{"compound": "cubic Ca₈Rh", "space_group": "Fm3̄m", "method": "HISS", "longitudinal speed of sound in a polycrystal [km/s]": 3.933, "transverse speed of sound in a polycrystal [km/s]": 2.139, "elastic Debye temperature [K]": 206.8}
{"compound": "triclinic NiPt₆Rh₄Ru", "space_group": "P1̄", "system": "at the lattice parameters of Rh₄Co₆NiRu", "method": "DFT-PBEsol", "density of states within about 0.4 eV of the Fermi level [states/eV per atom]": 1.167}
{"compound": "cubic Ag₃S₄TlZr", "space_group": "P4̄3m", "system": "-1% isotropic strain within the (001) plane", "method": "SevenNet-l3i5 (machine-learned potential)", "volume [Å³/atom]": 28.3}
{"compound": "monoclinic Na₂O₄ScTi", "space_group": "P2/m", "method": "MACE-MPA-0 (machine-learned potential)", "shear modulus (Hill average) [GPa]": 64.18, "Young's modulus (Hill average) [GPa]": 161.4, "Poisson's ratio (Hill average)": 0.258, "longitudinal speed of sound in a polycrystal [km/s]": 7.322, "transverse speed of sound in a polycrystal [km/s]": 4.184, "elastic Debye temperature [K]": 613.6}
{"compound": "Ta2Ru4NiRh", "space_group": "P4/mmm", "method": "DFT (r2SCAN)", "density of states within about 0.2 eV of the Fermi level [states/eV per atom]": 0.890}
{"compound": "tetragonal Cu₄Sc₃", "space_group": "I4/mmm", "system": "under biaxial strain of +1.6% in the (001) plane, other dimensions fixed", "method": "GAM", "net moment [μB/atom]": 0.07}
{"compound": "rutile O₂V", "system": "+3% [001]/[100] shear strain", "method": "DFT (r2SCAN)", "calculated band gap [eV]": 0.00, "experiment": "unstrained O2V (phase not stated): band gap = 0.6 eV (approximate value)"}
{"compound": "Ag3TaSSe3", "space_group": "R3m", "system": "+2% biaxial strain in the (11-20) plane, other dimensions held", "method": "DFT-PBEsol", "calculated band gap [eV]": 1.42}